amorphous oxide with a metal composition of In:Ga:Zn = 4:2:3, In atom (with a share of the trapped electrons; neighbours O at 2.18, 2.19, 2.20 and 2.30 Å; nearest metal In at 3.03 Å; 1.41 Å from the defect) at an O vacancy holding one H (charge -1; as H on metal; the missing O was bonded to 1 In, 1 Ga and 2 Zn; nearest metals In at 1.4 Å, In at 2.1 Å, In at 2.1 Å, Zn at 3.0 Å and Ga at 3.4 Å)
functional: LAK ΔSCF on r2SCAN geometries
remark: not checked against measurements; a learned potential made the glass; metals trap two of the electrons, and in HSE06 such forms are almost never as stable as charge +1; without the cell's charged background, about 0.2 eV higher per unit of positive charge
core-electron binding energy shift ΔCEBE of In 3d from the In mean in the defect-free film: -0.41 eV